MnSeTe (P3m1) by PBEsol+SOC → magnetic moment per atom 1.02 Bohr magnetons per atom
CoPt2Cu3 (Pmmm) by DFT-LDA → magnetic moment per atom 0.39 Bohr magnetons per atom
C14H22CuN4 (P-1), 0.5 GPa by r2SCAN+D3(BJ) → magnetic moment per atom 0.02 Bohr magnetons per atom
NbRe2Se2Te4 (P3m1) by DFT (PBEsol) → magnetic moment per atom 0.09 Bohr magnetons per atom
HgMnSeTe (P3m1), constrained to the HgZnSeTe lattice by DFT-LDA → magnetic moment per atom 1.22 Bohr magnetons per atom
RbV2S2O (P4/mmm), constrained to the CsV2S2O lattice by r2SCAN meta-GGA → magnetic moment per atom 0.00 Bohr magnetons per atom
ZnNi5 (P-62m) by DFT (PBEsol) → magnetic moment per atom 0.31 Bohr magnetons per atom
Zn3TlFeO6 (R3m) by DFT (PBEsol) → magnetic moment per atom 0.27 Bohr magnetons per atom
Ca6AlFeO2 (Fm-3m) by DFT (PBEsol) (remark: doubtful) → magnetic moment per atom 0.13 Bohr magnetons per atom
rutile VO2 (P4_2/mnm), ↑↓↑↓ spin order by WC → magnetic moment per atom 0.00 Bohr magnetons per atom
Li3CuCl6 (R3) by r2SCAN meta-GGA → magnetic moment per atom 0.20 Bohr magnetons per atom
Co4LiIn3 (P4/mmm) by r2SCAN+rVV10 → magnetic moment per atom 0.59 Bohr magnetons per atom
Cr2Fe (Fmmm) by DFT (PBEsol) → magnetic moment per atom 0.60 Bohr magnetons per atom
NbAl2Co (I4/mmm), ferromagnetically ordered by r2SCAN meta-GGA → magnetic moment per atom 0.87 Bohr magnetons per atom
Sc4TiCd5 (P4/mmm), +0.5% biaxial strain in the (110) plane by DFT (PBEsol) → magnetic moment per atom 0.07 Bohr magnetons per atom
ErCu2As2 (P-3m1) by r2SCAN meta-GGA → magnetic moment per atom 0.57 Bohr magnetons per atom
Fe4Pt6CoNi (P4/mmm) by r2SCAN meta-GGA → magnetic moment per atom 1.49 Bohr magnetons per atom
Y3Ni2MnAl3 (P-62m), FM configuration by LDA (VWN) → magnetic moment per atom 0.29 Bohr magnetons per atom
Ti2Co (I4/mmm), +1.2% uniaxial strain along [110] by r2SCAN meta-GGA → magnetic moment per atom 0.18 Bohr magnetons per atom
Ru2HfVN4 (R3m) by AM05 → magnetic moment per atom 0.13 Bohr magnetons per atom
NaLiCuF6 (P-31m) by r2SCAN meta-GGA → magnetic moment per atom 0.07 Bohr magnetons per atom
L12 Fe3Pt, +1% isotropic strain within the (111) plane by OFR2 → magnetic moment per atom 2.17 Bohr magnetons per atom [measured: unstrained Fe3Pt (Cu3Au (L1_2) type, ordered, Pm-3m): saturation moment per atom = 2.2 μB (extrapolated to 0 K, magnetization)]
CrAu5 (C2/m), +2% [001] uniaxial strain by BEEF-vdW → magnetic moment per atom 0.00 Bohr magnetons per atom
Mg5VO6 (C2/m) by DFT (PBEsol) → magnetic moment per atom 0.25 Bohr magnetons per atom